Computed values

PBEsol predicts that the (11-20) surface of Au3AgIn (P3m1) (9.2 Å film) (remark: doubtful: it includes the strain energy of another functional's geometry) has a specific surface energy of 0.81 J/m2.

PBEsol gives the (101) surface of Zr2Si (I4/mcm) (10.3 Å film) a specific surface energy of 2.19 J/m2.

MACE-MPA-0 (machine-learned potential) gives the (001) surface of Hf5CN4 (I4/m) (6.8 Å film) a specific surface energy of 1.54 J/m2.

PBEsol predicts that the (11$\bar{2}$0) surface of w-InN (thickness t = 5.3 Å) has a specific surface energy of 1.50 J/m2.

PBE gives the (0001) surface of C40 CrSi$_{2}$ (P6$_{2}$22) (thickness t = 4.2 Å) (remark: doubtful) a specific surface energy of 1.94 J/m2.

PBE gives the (001) surface of orthorhombic FeSb$_{2}$ (Pnnm) (thickness t = 7.8 Å) (remark: doubtful: it includes the strain energy of another functional's geometry) a specific surface energy of 1.26 J/m2.

PBE gives the (11$\bar{2}$0) surface of trigonal Al$_{2}$InP$_{3}$ (P3m1) (thickness t = 5.9 Å) (remark: doubtful: it includes the strain energy of another functional's geometry) a specific surface energy of 0.82 J/m2.

EAM (force field) gives the (100) surface of eta2-CuAl (thickness t = 10.8 Å) a specific surface energy of 1.61 J/m2.

MS2 predicts that the (110) surface of tetragonal InRuZrMg (P4mm) (thickness t = 11.6 Å) (remark: doubtful: it includes the strain energy of another functional's geometry) has a specific surface energy of 1.58 J/m2.

PBEsol predicts that the (11$\bar{2}$0) surface of rhombohedral ZnHgTe$_{2}$ (R3m) (thickness t = 8.9 Å) has a specific surface energy of 0.21 J/m2.

PET-MAD-S 1.6 (machine-learned potential) gives the (001) surface of monoclinic Al$_{5}$Cu (P2/m) (thickness t = 6.7 Å) a specific surface energy of 0.97 J/m2.

PET-OMat-S (machine-learned potential) gives the (001) surface of orthorhombic Pt$_{4}$Ru (Immm) (thickness t = 13.8 Å) a specific surface energy of 1.84 J/m2.

LDA predicts that the (001) surface of cubic AlN (Fm$\bar{3}$m) (thickness t = 18.2 Å) (remark: doubtful: it includes the strain energy of another functional's geometry) has a specific surface energy of 1.71 J/m2.

PBEsol gives the (110) surface of MnP-type NiSi (Pnma) (thickness t = 8.4 Å) (remark: doubtful: it includes the strain energy of another functional's geometry) a specific surface energy of 2.08 J/m2.

In the lab, Ag (Fm-3m) shows a mean surface energy of 1.14 J/m² (crystal-vapor). LDA gives the (0001) surface of 4H hexagonal Ag (thickness t = 16.4 Å) (remark: doubtful: it includes the strain energy of another functional's geometry) a specific surface energy of 1.16 J/m2.

LDA gives the (010) surface of TiVSi4 (Amm2) (3.4 Å film) a specific surface energy of 2.41 J/m2.

CHGNet 0.3.0 (machine-learned potential) predicts that the (110) surface of zinc-blende CdTe (F$\bar{4}$3m) (thickness t = 4.6 Å) has a specific surface energy of 0.08 J/m2.

In the lab, K (bcc, Im-3m) shows a mean surface energy of 0.149 J/m². vdW-DF2 predicts that the (110) surface of cubic K (Im$\bar{3}$m) (thickness t = 11.1 Å) has a specific surface energy of 0.19 J/m2.

PBE gives the (001) surface of orthorhombic PtSc$_{2}$ (Pnma) (thickness t = 8.3 Å) a specific surface energy of 1.25 J/m2.

Measurements on CdO (Fm-3m) find a mean surface energy of 0.5 J/m² (rough surface enthalpy from heat of dissolution of powder, heat of solution calorimetry). PBE+D3(BJ) gives the (001) surface of B1 CdO (thickness t = 21.5 Å) (remark: doubtful: it includes the strain energy of another functional's geometry) a specific surface energy of 0.92 J/m2.

optB88-vdW gives the (10-10) surface of delafossite AgCrO2 (R-3m) (5.2 Å film) (remark: not the ground state; doubtful: it includes the strain energy of another functional's geometry) a specific surface energy of 1.76 J/m2.

SevenNet-0 (machine-learned potential) predicts that the (100) surface of tetragonal Zr$_{2}$N (P4$_{2}$/mnm) (thickness t = 10.7 Å) has a specific surface energy of 1.70 J/m2.

PET-OMAD-S (machine-learned potential) gives the (001) surface of orthorhombic MoW$_{2}$Si$_{6}$ (C222) (thickness t = 6.6 Å) a specific surface energy of 2.05 J/m2.

PBE+D2 predicts that the (10$\bar{1}$0) surface of trigonal CrMoC$_{2}$ (P$\bar{3}$m1) (thickness t = 9.7 Å) (remark: doubtful: it includes the strain energy of another functional's geometry) has a specific surface energy of 2.90 J/m2.

PBE predicts that the (010) surface of YSc2N3 (Immm) (9.3 Å film) (remark: doubtful: it includes the strain energy of another functional's geometry) has a specific surface energy of 1.00 J/m2.

r2SCAN predicts that the (110) surface of tetragonal TiNb$_{4}$N$_{5}$ (I4/mmm) (thickness t = 8.8 Å) (remark: doubtful: it includes the strain energy of another functional's geometry) has a specific surface energy of 1.30 J/m2.

PBE predicts that the (10$\bar{1}$1) surface of hcp Rh (P6$_{3}$/mmc) (thickness t = 12.3 Å) (remark: doubtful: it includes the strain energy of another functional's geometry) has a specific surface energy of 2.08 J/m2.

PBE predicts that the (100) surface of orthorhombic TiHfO$_{4}$ (Pmma) (thickness t = 7.8 Å) (remark: doubtful: it includes the strain energy of another functional's geometry) has a specific surface energy of 0.76 J/m2.

r2SCAN gives the (11$\bar{2}$0) surface of wurtzite MgSe (P6$_{3}$mc) (thickness t = 6.3 Å) (remark: doubtful: it includes the strain energy of another functional's geometry) a specific surface energy of 0.54 J/m2.

MEAM (force field) predicts that the (11$\bar{2}$0) surface of trigonal NiFeMn (P3m1) (thickness t = 3.7 Å) has a specific surface energy of 1.94 J/m2.

PBEsol gives the (010) surface of ZrPtSi2 (Pmc21) (13.9 Å film) a specific surface energy of 2.53 J/m2.

r2SCAN+D3(BJ) gives the (100) surface of tetragonal Cd$_{3}$Be$_{2}$S$_{4}$Te (I$\bar{4}$m2) (thickness t = 5.8 Å) (remark: doubtful: it includes the strain energy of another functional's geometry) a specific surface energy of 0.54 J/m2.